Computed values

Compound & Space group & Case & Functional & Remark & Result \\
\hline
4H-silicon carbide & #186 & P-H pair (P$_{\mathrm{Si}}$–H$_{\mathrm{i}}$), most favourable atomic arrangement for each defect charge & HSE06 & the pair may not be bound; it may have changed its form; not checked against measurements & formation enthalpy change of the defect in charge state +2 with +2% equibiaxial strain in the (001) plane, Fermi energy at the valence-band edge 175 meV \\
theta-alumina & - & F-vacancy pair (F$_{\mathrm{O}}$–Va$_{\mathrm{O}}$), most favourable atomic arrangement for each defect charge & HSE06 & the supercell may bias an open shell's anisotropy; a charge isn't stable at this strain; not checked against measurements & E$_{form}$(ε$_{biax}$ = +2%) − E$_{form}$(ε$_{biax}$ = 0), (001) plane, q = 0 53 meV \\
CuAu-I ordered In$_{0.5}$Ga$_{0.5}$As & - & Cu-for-Ga substitution (Cu$_{\mathrm{Ga}}$), ordered alloy, lowest-energy configuration for each charge state & HSE06 & a charge isn't stable at this strain; not checked against measurements & formation enthalpy change of the defect in charge state -2 with +2% equibiaxial strain in the (001) plane, Fermi energy at the valence-band edge 58 meV \\
m-hafnium oxide & - & Si-N pair (Si$_{\mathrm{Hf}}$–N$_{\mathrm{i}}$), most favourable atomic arrangement for each defect charge & HSE06 & a charge isn't stable at this strain; not checked against measurements & formation enthalpy change of the defect in charge state +1 with +2% equibiaxial strain in the (001) plane, Fermi energy at the valence-band edge -6 meV \\
InGaZnO4 & P2/m & F on O's site next to Li on Zn's site, with its cations ordered, in its lowest form at each charge & HSE06 & the supercell may bias an open shell's anisotropy; a charge isn't stable at this strain; not checked against measurements & formation enthalpy change of the defect in charge state +2 with +2% equibiaxial strain in the (001) plane, Fermi energy at the valence-band edge 122 meV \\
alpha-quartz silica & - & As-H pair (As$_{\mathrm{Si}}$–H$_{\mathrm{i}}$), most favourable atomic arrangement for each defect charge & HSE06 & the pair may not be bound; it may have changed its form; not checked against measurements & formation enthalpy change of the defect in charge state -2 with +2% equibiaxial strain in the (001) plane, Fermi energy at the valence-band edge -272 meV \\
monoclinic zirconia & #14 & Ge-vacancy pair (Ge$_{\mathrm{Zr}}$–Va$_{\mathrm{O}}$), most favourable atomic arrangement for each defect charge & HSE06 & it may have changed its form; not checked against measurements & formation enthalpy change of the defect in charge state +2 with +2% equibiaxial strain in the (001) plane, Fermi energy at the valence-band edge 106 meV \\
MnP-type NiSi & Pnma & P on Ni's site & PBEsol & it may have changed its form; not checked against measurements & change in defect formation energy at +2% biaxial strain in the (001) plane -119 meV \\
monoclinic ordered Hf$_{0.5}$Zr$_{0.5}$O$_{2}$ & #7 & W-for-Hf substitution (W$_{\mathrm{Hf}}$), ordered alloy, lowest-energy configuration for each charge state & HSE06 & it may have changed its form; not checked against measurements & formation enthalpy change of the defect in charge state +2 with +2% equibiaxial strain in the (001) plane, Fermi energy at the valence-band edge -97 meV \\
hexagonal lanthanum oxide & #164 & Cr-for-La substitution (Cr$_{\mathrm{La}}$), most favourable atomic arrangement for each defect charge & HSE06 & the supercell may bias an open shell's anisotropy; a charge isn't stable at this strain; not checked against measurements & E$_{form}$(ε$_{biax}$ = +2%) − E$_{form}$(ε$_{biax}$ = 0), (001) plane, q = 0 249 meV \\